When a Si-on-N antisite in BaSi7N10 (No. 7) (position 2a, x/a = 0.22, y/b = 0.16, z/c = 0.34) is calculated with HSE06 (remark: further charges may be stable), the acceptor ionization energy (0/-) is 3.08 eV and the (0/-) defect level below the bottom of the conduction band is 2.20 eV.
We ran HSE06 on Y on Cd's site in Cd2BeO3 (Cmc21) (remark: further charges may be stable) and found that its (+/0) defect level above the top of the valence band is 2.12 eV and its donor ionization energy (+/0) is 0.03 eV.
When a Mg substitutional on Al neighboring a S substitutional on N in aluminum nitride is calculated with PBE0, the (+/0) defect level above the top of the valence band is 0.65 eV.
When a Si substitutional on Y in cubic yttrium oxide (No. 206) is calculated with PBE0, the (2+/+) defect level above the top of the valence band is 1.07 eV and the (+/-) defect level above the top of the valence band is 5.05 eV.
We ran HSE06 on H at an interstitial site in Rb3Pr3P4S16 (No. 2) (remark: 4f levels left out) and found that its (+/-) defect level above the top of the valence band is 2.05 eV and its (+/-) defect level below the bottom of the conduction band is 1.22 eV.
When S vacancy in Sr3TeS2 (Immm) is calculated with r²SCAN+rVV10 with HSE06 band edges (remark: further charges may be stable), the (2+/+) defect level above the top of the valence band is 1.01 eV, the (2+/+) defect level below the bottom of the conduction band is 1.63 eV, the (+/0) defect level above the top of the valence band is 2.23 eV and the donor ionization energy (+/0) is 0.42 eV.
When a Ba substitutional on Hf neighboring a Sr substitutional on Hf in monoclinic hafnium oxide is calculated with HSE06 (remark: the host may rearrange around Ba_Hf–Sr_Hf(0)), the (0/2-) defect level above the top of the valence band is 1.68 eV and the (0/2-) defect level below the bottom of the conduction band is 4.01 eV.
We ran r²SCAN with HSE06 band edges on H at an interstitial site in ferroelectric lithium tantalate (No. 161) and found that its (+/-) defect level above the top of the valence band is 4.58 eV and its (+/-) defect level below the bottom of the conduction band is 0.81 eV.
We ran r²SCAN+rVV10 with HSE06 band edges on an As-on-Al antisite in Al4Sb3As (No. 215) and found that its (2+/+) defect level above the top of the valence band is 0.16 eV, its (2+/+) defect level below the bottom of the conduction band is 1.26 eV, its (+/0) defect level above the top of the valence band is 0.61 eV and its donor ionization energy (+/0) is 0.80 eV.
We ran r²SCAN with HSE06 band edges on a Br vacancy in BiCdS2Br (No. 12) (remark: further charges may be stable) and found that its (+/-) defect level above the top of the valence band is 2.18 eV and its (+/-) defect level below the bottom of the conduction band is 0.40 eV.
When a Cu-on-Tb antisite in Tb3CuSnS7 (No. 173) is calculated with HSE06 (remark: further charges may be stable; 4f levels left out), the acceptor ionization energy (0/-) is 0.38 eV, the (0/-) defect level below the bottom of the conduction band is 2.18 eV, the (-/2-) defect level above the top of the valence band is 1.13 eV, the (-/2-) defect level below the bottom of the conduction band is 1.43 eV, the (2-/4-) defect level above the top of the valence band is 2.44 eV and the (2-/4-) defect level below the bottom of the conduction band is 0.13 eV.
When a Sb substitutional on Ge in Mg2GeSiN4 (No. 31) is calculated with r²SCAN with HSE06 band edges, the (+/0) defect level above the top of the valence band is 2.89 eV, the donor ionization energy (+/0) is 1.08 eV, the acceptor ionization energy (0/-) is 3.23 eV and the (0/-) defect level below the bottom of the conduction band is 0.73 eV.